Simulation summary

Task: estimate the RPBE on rescaled rev-vdW-DF2 geometries result for a layer of atomic O on stepped Ir(211) (5.5 O atoms per nm²) (remark: the same calculation in rev-vdW-DF2 missed its lab check on pure metals).
Answer: mean E_ads per O from H2O(g) with release of H2(g), negative for exothermic adsorption 0.58 eV